Simulation summary

[r²SCAN] MnFeSn4 (I422): average volume per atom = 20.0 Å³ per atom